Simulation summary

| formula | symmetry | system | method | remark | result | observed |
|---|---|---|---|---|---|---|
| NaCo2As2 | I4/mmm, No. 139 | - | r2SCAN meta-GGA | - | formation energy per atom -0.3 eV per atom | - |
| KNa2Sb | Fm-3m, No. 225 | - | HSE06 with spin-orbit coupling | - | difference between the direct and fundamental band gaps (HSE06+SOC) 0.00 eV; HSE06 band gap reduction due to spin-orbit coupling 0.19 eV | - |
| CaPd3O7 | R-3 | - | r²SCAN+rVV10 | - | formation energy per atom -1.0 eV per atom | - |
| HfO2 | Pa-3, No. 205 | - | r2SCAN meta-GGA | - | calculated density 10.18 g/cm3; E_hull (compound itself excluded from the hull) 151 meV per atom; crystal binding energy relative to isolated atoms 7.67 eV per atom | HfO2 (phase not stated): density 10 g/cm³, cohesive energy 7.815 eV per atom (heats of formation) |
| perovskite LaRhO3 | - | - | DFT (PBEsol) | - | shear modulus of elasticity 60 GPa; Young's modulus E 164 GPa | - |
| SrTa2Se4 | Pbcm, No. 57 | - | r²SCAN+rVV10 | - | magnetization M 0.0 μB/atom | - |
| Li2BaBi4O12 | C2/m, No. 12 | - | r²SCAN+rVV10 | - | bulk modulus B0 77 GPa | - |
| Nb3Hg | P4/nmm, No. 129 | (001) surface plane | r2SCAN meta-GGA | - | vacuum work function 4.4 eV | - |
| CaSi2B2O8 | Pnma | - | r2SCAN meta-GGA | - | clamped-ion permittivity ε∞ computed with the r2SCAN functional 2.70 | - |
| IrP3O9 | P-6c2, No. 188 | - | r²SCAN+rVV10 | - | magnetization M 0.0 μB/atom | - |
| ZrIrAl | P63/mcm, No. 193 | (10-10) surface plane | r2SCAN meta-GGA | on (10−10), with the saddle 1.04 eV below the gas | r2SCAN activation energy for N2 dissociation from the gas phase 0.00 eV | - |
| Li3AlGeSe5 | Pna21, No. 33 | - | r2SCAN meta-GGA | - | calculated band gap 2.3 eV | - |
| Cs3Rb3Sr4Nb2O12 | C2/m | - | r²SCAN+rVV10 | - | magnetization M 0.0 μB/atom | - |
| NiPt3Si4 | Pm, No. 6 | (001) surface plane, non-spin-polarized | r2SCAN meta-GGA | - | surface energy σ 1.5 J m⁻² | - |
| Ni8CrNb15O48 | P1 | - | r²SCAN+U | - | calculated band gap 1.0 eV | - |
| Zn2Sn2SbP3 | C2, No. 5 | - | r²SCAN+rVV10 | - | cell volume per atom 24 Å³/atom | - |
| LuY8Mn7O24 | P-1, No. 2 | - | r²SCAN+U | - | maximum local magnetic moment 3.39 Bohr magnetons; magnetic polarization J 0.70 T; magnetic energy difference ΔE = E_other − EFM (lowest-energy other order) 6 meV per magnetic atom | - |
| CeNbRu2 | P4/mmm, No. 123 | - | r2SCAN meta-GGA | - | maximum local magnetic moment 0.46 Bohr magnetons; magnetic polarization J 0.10 T; Fermi-level spin polarization magnitude 19 %; magnetic energy difference ΔE = E_other − EFM (lowest-energy other order) 7 meV per magnetic atom | - |
| TiSi5O12 | C2 | interstitial H | the study of a defect (r²SCAN, against HSE06's band edges) | - | energy of formation of the defect with the Fermi energy at the gap centre, in the growth limit that favours it 0.75 eV | - |
| Ti22Ta2O49 | Pmm2, No. 25 | V_O× | r²SCAN+U | - | change in total cell magnetization due to one vacancy 0.00 Bohr magnetons | - |
| La16Ni7GaO24F16 | P-1, No. 2 | - | r²SCAN+U | - | shear modulus of elasticity 47 GPa; Young's modulus E 124 GPa | - |
| InAl4N5 | Cmc21 | (530) surface | r2SCAN meta-GGA | - | surface energy σ 2.2 J m⁻² | - |
| HfSn4O10 | Cmmm, No. 65 | - | r2SCAN meta-GGA | - | calculated density 7.38 g/cm3; E_hull (compound itself excluded from the hull) 10 meV per atom; crystal binding energy relative to isolated atoms 5.43 eV per atom | - |
| Sr5Cu12SnSi6Se24 | C2 | - | r²SCANh | - | calculated band gap 2.0 eV | - |